crystal	symmetry	functional	states at the Fermi level [per eV per atom]
BaLa2MnN4	Cmcm, #63	r2SCAN meta-GGA	0.12
YSc2Ni9	R-3m, #166	r2SCAN meta-GGA	0.82
CaSc3Pt4	P4/mmm	r2SCAN meta-GGA	0.48
Ba4SbI3	P2/c, #13	r2SCAN+rVV10	0.49
Ba2PtIn	Cm	r2SCAN+rVV10	0.85
Ta10Ga6C	P-31m	r2SCAN meta-GGA	0.53
CaHf2Pd9	P4/mmm	r2SCAN meta-GGA	0.25
Ta5Ge3	I4/mcm, #140	r2SCAN meta-GGA	0.38
K2Pd2Tl	R-3m	r2SCAN+rVV10	0.46
ScRuIrSn	F-43m	r2SCAN meta-GGA	0.091
NiCu2Au	I4/mmm, #139	r2SCAN meta-GGA	0.48
Ti3Ga2O	P4_132, #213	r2SCAN meta-GGA	0.22